First-principles data

With rev-vdW-DF2, we obtain for CHCCCHCCHO on Ir(100) a closest C(ads)–Ir(surf) contact of 2.04 Å, a closest O(ads)–Ir(surf) contact of 2.16 Å, a r_max(C–C), adsorbate-internal bonds of 1.44 Å and an intramolecular C–O bond length of the adsorbed species of 1.35 Å.